Calculated properties

1. a free-standing (101) film of 6 cation layers cut from tetragonal (P42/nmc) ZrO2, indexed on a 3.6 × 3.6 × 5.2 Å cell, bare, doped with 1 Sn for Zr per 45 Å² cell, dopants in the second cation layer: r²SCAN+rVV10 (remark: this method missed its lab check) segregation energy from the film's middle (negative if favorable) -0.030 eV per Sn